compound, symmetry, functional, result
hexagonal B2PuRu3, "P6/mmm, no. 191", DFT (PBEsol), net spin moment 0.7 μ_B/atom
Cd5Se4Te, R3m, PET-MAD-S 1.6 (machine-learned potential), volume 30 Å³/atom
MgCoPb, P4/nmm, DFT (PBEsol), average DOS within approximately ±0.2 eV of the Fermi level 0.771 states/eV per atom; arithmetic mean of the Voigt and Reuss shear moduli 25.05 GPa; Hill-averaged Young's modulus 67.20 GPa; elastic stiffness constant C11 126.2 GPa; elastic stiffness constant C12 35.94 GPa; elastic stiffness constant C13 45.48 GPa
FeRuCo16, C2/m, hybrid DFT (HSE06), average DOS within approximately ±0.4 eV of the Fermi level 0.349 states/eV per atom; spin polarization around the Fermi energy -35.01 %; maximum local spin moment 3.321 Bohr magnetons